At the HSE06 on r2SCAN geometries level, an O atom (neighbours Zn at 2.10 Å (which has 4 O), In at 2.15 Å (6 O), In at 2.18 Å (6 O), In at 2.32 Å (6 O); 2.55 Å from the defect) at interstitial H (charge -1; as H on metal; nearest metals Zn at 1.8 Å, In at 2.0 Å, Zn at 2.1 Å, Ga at 3.1 Å and Ga at 3.4 Å) in amorphous InGaZnO4 (cooled at 3 K/ps) (remark: such values missed their lab check; a learned potential made the glass; usually not the lowest form at this charge; includes a lasting rearrangement of the glass) shows a quadrupole coupling C_Q of ¹⁷O of 2.19 MHz and a field-gradient asymmetry η of 0.75.